Computed values

Calculations on the (010) surface of CdAs2 [Pna21] (8.5 Å film) with r2SCAN yield a ⟨d_NN⟩ of 2.497 Å, a film thickness (nucleus to nucleus) of 7.265 Å and a min. internuclear distance of 2.314 Å.

Calculations on ordered W0.5Mo0.5C [Imm2, No. 44] with HSE06 yield a DOS near E_F (about ±0.4 eV) of 0.136 states/eV per atom.

With TM, we obtain for a (110)-oriented film of Fr2Se (≈15-Å-thick layer) an ionisation energy of 3.03 eV.

Calculations on GdCuOSe [P4/nmm, No. 129] with vdW-DF2 yield a theoretical largest energy gap near the Fermi level of 1.001 eV and a theoretical energy of the lowest unoccupied state relative to the highest occupied state of 1.001 eV.

With r2SCAN, we obtain for As_{O} (site 2 of 4) in Ti3SnO8 [P2, No. 3] (1/16 substitution) a cell length a of 4.588 Å, a cell length b of 5.829 Å, a c of 5.144 Å, an average nearest-neighbor distance at the 3-coordinate dopant site of 2.248 Å and a per-atom volume change ΔV/V_0 of 7.329 %.

With r²SCAN+SOC, we obtain for neutral W_{Ti} (next to 8 Ti and 6 W) in Ti3W5 [C2/m, No. 12] (in the tungsten-rich limit, using a cell of 24 atoms) an energy of formation of -0.22 eV.

With HSE06, we obtain for Si substituting for Ga (next to 4 Sb) in In2Ga2PSb3 [Amm2] (1 in 8) a substitution energy of 1.13 eV.

Calculations on Fe2BiSbO8 [Immm] with PBEsol (remark: not the ground state; doubtful) yield an average volume per atom of 11.2 A^3/atom.